r²SCAN run on tetragonal Y2CoAgC (#123) finished: reflectance trough wavelength = 690 nm, dip reflectance = 40 %
r²SCAN run on tetragonal ordered Ba0.5Ca2.5Mg2 (#123) finished: reflectance trough wavelength = 500 nm, dip reflectance = 55 %
r²SCAN run on cubic ScZn3 (#225) finished: reflectance trough wavelength = 540 nm, dip reflectance = 47 %
r²SCAN run on Sc2AgGa2 (P4/mbm) finished: reflectance trough wavelength = 610 nm, dip reflectance = 47 %
r²SCAN run on orthorhombic Mg2Pd2Sn (#71) finished: reflectance trough wavelength = 410 nm, dip reflectance = 48 %
r2SCAN+rVV10 run on cubic Ba3BiO (#221) finished: reflectance trough wavelength = 730 nm, dip reflectance = 4 %
r²SCAN run on hexagonal Ti3C2S (#194) finished: reflectance trough wavelength = 410 nm, dip reflectance = 39 %
r²SCAN run on La4Ir2S (C2/m) finished: reflectance trough wavelength = 600 nm, dip reflectance = 29 %
r²SCAN run on monoclinic Ba3Ga2Si4 (#12) finished: reflectance trough wavelength = 630 nm, dip reflectance = 30 %
r²SCAN run on orthorhombic Au2ZnSn (#59) finished: reflectance trough wavelength = 630 nm, dip reflectance = 61 %
r²SCAN run on hexagonal HfTiSi (#189) finished: reflectance trough wavelength = 440 nm, dip reflectance = 40 %
r2SCAN+rVV10 run on tetragonal La2Ge2Bi (#127) finished: reflectance trough wavelength = 740 nm, dip reflectance = 51 %
r²SCAN run on orthorhombic La3Mg4Pt4 (#71) finished: reflectance trough wavelength = 420 nm, dip reflectance = 41 %
r²SCAN run on cubic SrLaMg2 (#225) finished: reflectance trough wavelength = 460 nm, dip reflectance = 41 %
r2SCAN+rVV10 run on Ti2AsSe6 (C2/m) finished: reflectance trough wavelength = 490 nm, dip reflectance = 29 %
r²SCAN run on Sc2GaB2 (Cmmm) finished: reflectance trough wavelength = 670 nm, dip reflectance = 42 %